DFT results

At the HSE06//r²SCAN+rVV10 level, bare β-Si3N4(10-10) (remark: a thin slab's edges, which may be those of its other face) shows an E_VBM vs. vacuum level of -5.69 eV and an E_CBM (vs. vacuum) of -2.94 eV. According to optB88-vdW//rev-vdW-DF2, the reaction MoCp(CO)* → Mo(Cp)* + CO* on Mo(111) (remark: this method puts whole depositions too far uphill) has a reaction energy with each species adsorbed separately of -0.52 eV.